Ir* on Ir(111) in the presence of 3.9 preadsorbed N* per nm², surface cell area 1.03 nm² / r2SCAN+rVV10//rev-vdW-DF2 (remark: the same calculation in rev-vdW-DF2 missed its lab check on clean surfaces) / formation energy with respect to Ir(s): 2.38 eV / adsorption energy relative to that on the clean surface (positive = destabilized): 0.44 eV
CCCC(CF3)O* on Al/Cu-terminated θ-CuAl2(101) / rev-vdW-DF2 (remark: this method missed its lab check; the surface itself rearranges) / formation energy referenced to gas-phase CH4, H2O, HF and H2: 8.81 eV
Hf(CH2)(CH3) on Si-terminated HfSi(210) (b < c < a setting) / optB88-vdW//rev-vdW-DF2 (remark: the same calculation in rev-vdW-DF2 missed its lab check) / formation energy (reference species: Hf(s), CH4(g), H2(g)): 1.07 eV
CH2CH(CH)O* on Rh(100) / RPBE//rev-vdW-DF2 (remark: the same calculation in rev-vdW-DF2 missed its lab check) / E_form (ref. CH4(g), H2O(g), H2(g)): 4.63 eV
V_O+H complex in a-InSnO with In:Sn = 1:1, averaged over sites, EF = CBM, ½O2 and ½H2 references / HSE06 (remark: a learned potential made the glass; not checked against measurements) / formation energy in charge state +1: 2.65 eV
H_i near the SiO2/4H-SiC(11-20) interface, 4.3 Å into the amorphous SiO2 from interface 1, bonded to 1 O at charge +1, bonded to 1 Si at charge -1, Fermi level at the VBM of 4H-SiC, against H2 molecules / HSE06 (remark: one site in one model; its rebonding leaves an atom further out short of a bond; the H stays a proton, with its electrons on the stack's own atoms; not checked against measurements) / defect formation energy in charge state 0: 1.80 eV
C adatom on Si-terminated NbSi2(10-12) at an Si precoverage of 13.7 nm⁻², surface cell area 1.53 nm² / r2SCAN+rVV10//rev-vdW-DF2 (remark: the same calculation in rev-vdW-DF2 missed its lab check on clean surfaces; the layer has a lower arrangement that the search missed) / formation energy relative to CH4(g) and H2(g): 1.61 eV / adsorption energy relative to that on the clean surface (positive = destabilized): -0.41 eV
SiH2CH3 adsorbed on Ru/Si-terminated CsCl-type RuSi(110) precovered with 3.1 PF3 per nm², surface cell area 0.97 nm² / rev-vdW-DF2 (remark: this method missed its lab check on clean surfaces) / E_form (ref. CH4(g), SiH4(g), H2(g)): -1.01 eV / adsorption energy relative to that on the clean surface (positive = destabilized): 0.16 eV
SiH3* on N(CH3)2-precovered Mo(321), 3.6 N(CH3)2 nm⁻², surface cell area 1.11 nm² / optB88-vdW//rev-vdW-DF2 (remark: the same calculation in rev-vdW-DF2 missed its lab check on clean surfaces; an adsorbed state may be short-lived) / formation energy relative to SiH4(g) and H2(g): -1.41 eV / adsorption energy relative to that on the clean surface (positive = destabilized): 0.84 eV
MoBr adsorbed on the Si-terminated (10-11) surface of hexagonal MoSi2 / RPBE//rev-vdW-DF2 (remark: the same calculation in rev-vdW-DF2 missed its lab check) / formation energy (reference species: Mo(s), HBr(g), H2(g)): -0.99 eV
near-interface Si vacancy in a pseudomorphic Si0.5Ge0.5/Si(001) heterostructure, 7.5 Å into the Si from interface 1, at a site bonded to 4 Si, Fermi level at the VBM of Si0.5Ge0.5, against Si / HISS (remark: one site in one model; not checked against measurements) / defect formation energy in charge state +2: 5.25 eV / defect formation energy in charge state +1: 4.91 eV / defect formation energy in charge state 0: 4.84 eV / defect formation energy in charge state -1: 5.18 eV / defect formation energy in charge state -2: 5.85 eV
Sn on Ga's site near the interface of amorphous SiO2 on amorphous InGaZnO4 (model 2), 6.3 Å into the amorphous InGaZnO4 from interface 1, at a site bonded to 4 O, Fermi level at the VBM of amorphous InGaZnO4, against grey Sn and α-Ga / HSE06 (remark: one site in one model; a hybrid's energy for a metal is a doubtful reference; not checked against measurements) / defect formation energy in charge state +1: -0.83 eV
CH3C(CH3)N adsorbed on Al/Cu-terminated η2-CuAl(001) (axes b < c < a) / optB88-vdW//rev-vdW-DF2 (remark: the same calculation in rev-vdW-DF2 missed its lab check) / E_form (ref. CH4(g), NH3(g), H2(g)): 1.37 eV
an O vacancy near the interface of Al2O3/SiO2 on Si(001), 0.0 Å into the amorphous SiO2 from interface 4, the lower (001) face of Si against SiO2, at a site bonded to 2 Si, Fermi level at the VBM of Si, against O2 molecules / HSE06 (remark: one site in one model; not checked against measurements) / defect formation energy in charge state 0: 4.51 eV
AlH(CH3) adsorbed on Al-terminated γ-TiAl(110) precovered with 4.4 N(CH3)2 per nm², 1.37 nm² cell / r2SCAN+rVV10//rev-vdW-DF2 (remark: the same calculation in rev-vdW-DF2 missed its lab check on clean surfaces; the layer rearranges into a higher form than its reference, and a lower one may exist; the slab's lower magnetic state isn't used) / formation energy relative to Al(s) and CH4(g): -0.73 eV / adsorption energy relative to that on the clean surface (positive = destabilized): -0.35 eV
Ni(CH3C(O)CHC(CH2)O)(acac) adsorbed on Al-terminated NiAl(100), acac: acetylacetonate / r2SCAN+rVV10//rev-vdW-DF2 (remark: the same calculation in rev-vdW-DF2 missed its lab check; some starts fell apart, so it may be short-lived) / formation energy referenced to solid Ni and gas-phase CH4, H2O and H2: 5.42 eV
oxygen interstitial close to the amorphous HfO2/amorphous In2O3 interface, 1.7 Å into the amorphous HfO2 from interface 2, bonded to 2 In + 1 O at charge +2, bonded to 2 Hf + 1 In at charge -2, Fermi level at the VBM of amorphous In2O3, against O2 molecules / HSE06 (remark: one site in one model; the defect moves or rebonds away from this site; not converged with the cell's size; not checked against measurements) / defect formation energy in charge state -1: 3.07 eV
O* on Ni-terminated delta-Ni2Si(100), axes b < a < c, pre-covered by 15.3 Si*/nm², surface cell area 1.05 nm² / r2SCAN+rVV10//rev-vdW-DF2 (remark: the same calculation in rev-vdW-DF2 missed its lab check on clean surfaces) / formation energy relative to H2O(g) and H2(g): -1.49 eV / adsorption energy relative to that on the clean surface (positive = destabilized): -1.14 eV
near-interfacial oxygen vacancy in the Al2O3/Al0.25Ga0.75N(0001) system, 3.1 Å inside the a-Al2O3 layer, measured from interface 1 with the Ga-face (0001) of Al0.25Ga0.75N, site bonded to 3 Al atoms, with the Fermi level at the Al0.25Ga0.75N VBM and the O2 molecule as the chemical-potential reference / HISS (remark: one site in one model; not converged with the cell's size; a lower structure may be missing; not checked against measurements) / defect formation energy in charge state +2: -0.17 eV
Ti(CH3CH(CH2)O)(CH3CH(CH3)O) adsorbed on Si/Ti-terminated Ti5Si3(0001) / RPBE//rev-vdW-DF2 (remark: the same calculation in rev-vdW-DF2 missed its lab check; the program warned about an electronic state) / formation energy referenced to solid Ti and gas-phase CH4, H2O and H2: 2.29 eV
N on O's site near the interface of amorphous Al2O3 on amorphous InGaZnO4, 6.6 Å into the amorphous InGaZnO4 from interface 2, at a site bonded to 2 Ga + 1 In + 1 Zn, Fermi level at the VBM of amorphous InGaZnO4, against N2 molecules and O2 molecules / r2SCAN (remark: one site in one model; includes a wider rearrangement of the stack; not converged with the cell's size; an unsure charge correction; its depth differs with its charge; not checked against measurements) / defect formation energy in charge state +2: 2.84 eV
further H atom added to Ru(10-15) with an existing H coverage of 8.9 atoms nm⁻², surface cell area 1.69 nm² / r2SCAN+rVV10//rev-vdW-DF2 (remark: the same calculation in rev-vdW-DF2 missed its lab check on clean surfaces) / energy of formation from H2(g): -0.56 eV
interstitial N2 in amorphous Ga-Zn-O (Ga:Zn = 1:1), next to a void, where at charge 0 it settles as molecular N2, one N forming a 2.42 Å bond to Zn and the other lacking metal bonds, Fermi level at the bottom of the conduction band, N2 gas as the reference state / HSE06 (relaxed in HSE06) (remark: a learned potential made the glass; not checked against measurements; without dispersion; one site in one model) / formation energy in charge state 0: 0.95 eV
interstitial H near the interface of amorphous Al2O3 on bixbyite In2O3(001), 2.6 Å into the bixbyite In2O3 from interface 2, bonded to 1 O at charge +1, bonded to 1 In at charge -1, Fermi level at the VBM of bixbyite In2O3, against H2 molecules / HISS (remark: one site in one model; not checked against measurements) / defect formation energy in charge state +1: -3.37 eV / defect formation energy in charge state 0: 2.73 eV / defect formation energy in charge state -1: 5.39 eV